MoN₄Ta₃ in P2/m, C at the N position (CN) (next to 1 Mo and 5 Ta), 1/16 substitution
functional: r²SCAN+SOC
electronic DOS in a window of about ±0.4 eV centered on the Fermi energy: 0.320 states/eV per atom

Hf₂N₄NbV in Cm, (010) facet, 4.7-Å-thick slab
functional: PBEsol+DMFT
largest screened d-shell local moment in the paramagnetic phase: 0.463 μ_B
highest instantaneous on-site magnetic moment of the d electrons: 1.776 μ_B
effective mass enhancement: 1.238

Bi₂Ca₄O₂Sr in Pmm2
functional: DFT (PBEsol)
volume: 24.6 A^3/atom

C₆NbTa₃V₂ in P3m1, W at the vanadium position (W(V)) (site 2 of 2), 1/8 substitution
functional: DFT (PBEsol)
remark: doubtful: the cells may differ in a second way, such as a distortion that only some of them made, so their differences needn't come from the stated change
electronic DOS in a window of about ±0.4 eV centered on the Fermi energy: 0.381 states/eV per atom

CoRhTaZn in I4̄m2
functional: PET-OMat-S (machine-learned potential)
C44: 103.6 GPa
Poisson's ratio (Voigt–Reuss–Hill average): 0.342
v_L (polycrystal): 5.014 km s⁻¹
transverse acoustic velocity v_T in polycrystalline form: 2.454 km s⁻¹
θ_D from elastic constants: 340.9 K

AsSr₂ in I4/mmm, neutral Sr vacancy (VSr) (9-fold site), simulation box of 30 atoms
functional: r²SCAN+D3(BJ)
remark: doubtful: the moment doesn't fit the electron count, so bands are partly filled on this k-mesh
M_tot per cell: 1.111 μ_B
largest local magnetic moment (spin contribution): 0.047 μ_B

ScHfCoCu in F-43m
functional: DFT (PBEsol)
magnetization M: 0.01 μB per atom

CdMgO₈Zn₆ in P3m1, neutral Zn vacancy (VZn) (site 1 of 2), simulation box of 32 atoms
functional: r²SCAN0
calculated largest energy gap near the Fermi level: 1.569 eV
calculated energy gap between occupied and unoccupied states: 1.185 eV
M_tot per cell: 2 μ_B
largest local magnetic moment (spin contribution): 0.648 μ_B

BCRhY in P4/nmm, neutral interstitial Rh (Rhᵢ), 32-atom supercell, referenced to the pure elements
functional: optB86b-vdW
remark: doubtful: it includes the strain energy of another functional's geometry
ΔE_f: 2.94 eV

MgZrN2 in R-3m
functional: PET-OMat-S (machine-learned potential)
shear modulus (VRH average): 119.8 GPa
Young's modulus (Voigt–Reuss–Hill average): 292.2 GPa
Poisson's ratio (Voigt–Reuss–Hill average): 0.219
v_L (polycrystal): 8.060 km s⁻¹
transverse acoustic velocity v_T in polycrystalline form: 4.834 km s⁻¹
θ_D from elastic constants: 702.9 K

NTa₂ in P3̄1m, Ag at the Ta position (AgTa), 1/18 substitution
functional: HSE06 hybrid DFT
electronic DOS in a window of about ±0.4 eV centered on the Fermi energy: 0.260 states/eV per atom

Sc2ZnN in Cmcm, (001) surface, 8.8 Å film
functional: PET-OMat-S (machine-learned potential)
specific surface energy: 1.18 J/m2

Cs3K3Te2SSe3 in R3
functional: r2SCAN meta-GGA
K_0: 14 GPa

CrPd4Au4 in I4/mmm, neutral Cr-on-Au antisite, 27-atom cell
functional: r2SCAN meta-GGA
remark: not the ground state
electronic DOS in a window of about ±0.4 eV centered on the Fermi energy: 0.705 states/eV per atom
spin polarization near the Fermi level: 44.52 %
M_tot per cell: 15.97 μ_B
largest local magnetic moment (spin contribution): 3.706 μ_B

Ag₃Mg₃Pd₂ in P6̄2m, Cd at the Mg position (CdMg), 1/9 substitution
functional: r2SCAN meta-GGA
electronic DOS in a window of about ±0.4 eV centered on the Fermi energy: 0.311 states/eV per atom

Al₂AsBiGe₂Sr₄ in Pm
functional: DFT-LDA
remark: doubtful: it includes the strain energy of another functional's geometry
ΔE_mix vs. P21/m Sr₂AlGeAs and P21/m Sr₂AlGeBi: 72.59 meV/atom

MgMn2O8, Re substituting for Mn in a sheet, 1 in 6
functional: HISS
remark: doubtful
CBM depth below vacuum: 6.52 eV

C₂ClN₂NiRb in I4/mmm
functional: DFT-LDA
largest local magnetic moment (spin contribution): 1.426 μ_B

SSe₂TeZn₄ in R3m, (112̄0) facet, 10.0-Å-thick slab
functional: HSE06 hybrid DFT
E_vac − E_VBM: 5.93 eV

ordered Mg₀.₂Cd₀.₈S in I4̄m2, (100) facet, 4.1-Å-thick slab
functional: PET-OMat-S+D3(BJ) (machine-learned potential)
specific surface energy: 0.52 J/m2

Cu₄Ge₂MnNiS₈ in Amm2
functional: HSE06 hybrid DFT
magnetization M: 0.44 μB per atom

CdPPt₅ in P4/mmm
functional: r2SCAN meta-GGA
electronic DOS in a window of about ±0.4 eV centered on the Fermi energy: 0.407 states/eV per atom

AlMo₃PtTi₃ in R3, Cd at the Al position (CdAl), 1/4 substitution
functional: PET-OMAD-S (machine-learned potential)
substitution energy: 1.74 eV

CaGeO₃ perovskite in Pnma, Er at the Ca position (ErCa), 1/8 substitution
functional: DFT (PBEsol)
lattice parameter a: 5.339 Å
lattice constant b: 7.487 Å
c lattice constant: 5.276 Å
average nearest-neighbor distance at the 8-coordinate dopant site: 2.421 Å
atomic volume change ΔΩ/Ω_0: 1.418 %

Ag5Au3Al6 in Amm2
functional: mBEEF
electronic DOS in a window of about ±0.4 eV centered on the Fermi energy: 0.219 states/eV per atom

N₂VZr in P3m1
functional: DFT (PBEsol)
electronic DOS in a window of about ±0.4 eV centered on the Fermi energy: 0.634 states/eV per atom

Ca4S3 in R-3m, (10-11) surface, 10.2 Å film
functional: N12
work function φ: 3.52 eV

rhombohedral AlBiO₃, Y at the Bi position (YBi), with 12.5% yttrium
functional: HISS
calculated largest energy gap near the Fermi level: 4.941 eV
calculated energy gap between occupied and unoccupied states: 4.941 eV

ZnMoO4 in P2/c, Sb substituting for Mo, 1 in 4
functional: DFT (PBEsol)
substitution energy: 4.29 eV

InSb₂Zr in Amm2, neutral H interstitial (Hᵢ), 24-atom supercell, referenced to the pure elements
functional: HSE06 hybrid DFT
remark: doubtful: it includes the strain energy of another functional's geometry
ΔE_f: 0.76 eV

AlCoHf in P31m, Zn at the Co position (ZnCo) (9-fold site), 1/9 substitution
functional: AM05
electronic DOS in a window of about ±0.4 eV centered on the Fermi energy: 0.652 states/eV per atom

ordered Hg₀.₅Zn₀.₅S in Pm
functional: MGGAC
calculated largest energy gap near the Fermi level: 1.350 eV
calculated energy gap between occupied and unoccupied states: 1.350 eV